DFT results

With HSE06 on r2SCAN geometries, we obtain for a Zn atom (bonded to 4 O; 3.37 Å from the defect) at interstitial H (charge +1; as a hydroxyl; nearest metals Zn at 2.5 Å, Zn at 2.5 Å, In at 2.8 Å, Zn at 3.4 Å and In at 3.5 Å) in a-InGaZnO4 (low density, 5.53 g/cc) (remark: such values missed their lab check; a learned potential made the glass) a quadrupole coupling C_Q of ⁶⁷Zn of 45.7 MHz.